non-crystalline ZnGeWInOx (Zn:Ge:W:In = 42:30:20:8) by r2SCAN+rVV10 (remark: a learned potential made the glass) -> average Born effective charge of Ge 3.44 e, average Born effective charge of In 3.39 e, average Born effective charge of O -1.89 e, average Born effective charge of W 5.06 e, average Born effective charge of Zn 2.27 e
amorphous Si31Al23Sr23Zr23 oxynitride with 44% N by r2SCAN+rVV10 (remark: a learned potential made the glass) -> average Born effective charge of Al 2.65 e, average Born effective charge of N -2.54 e, average Born effective charge of O -2.16 e, average Born effective charge of Si 3.11 e, average Born effective charge of Sr 2.56 e, average Born effective charge of Zr 4.27 e
amorphous Al39Ta31Ti30 oxide by r2SCAN+rVV10 (remark: a learned potential made the glass) -> average Born effective charge of Al 3.18 e, average Born effective charge of O -2.26 e, average Born effective charge of Ta 5.79 e, average Born effective charge of Ti 4.63 e
non-crystalline AlKCaSiOx (Al:K:Ca:Si = 38:25:21:16) by r2SCAN+rVV10 (remark: a learned potential made the glass) -> average Born effective charge of Al 2.44 e, average Born effective charge of Ca 2.24 e, average Born effective charge of K 1.17 e, average Born effective charge of O -1.76 e, average Born effective charge of Si 2.92 e